Ir(111) surface with a 1/4 ML (2×2) oxygen overlayer in fcc hollow sites, surface Ir atom (bonded to O and 9 Ir, and to S of the adsorbate; 1.1 Å below the adsorbate-free surface's top heavy atom; one of 3 alike) beside reacted COS (split into CO (on Ir) and S (on Ir)), coverage 0.98 × 10¹⁴ cm⁻² by RPBE ΔSCF on r2SCAN+rVV10 geometries (remark: its lab check passed, but had no case like this; other products may be lower) => E<sub>B</sub>(Ir 4f7/2) (E<sub>F</sub> = 0, calibrated to one experimental line) 60.97 eV, Ir 4f7/2 BE shift from the substrate signal 0.16 eV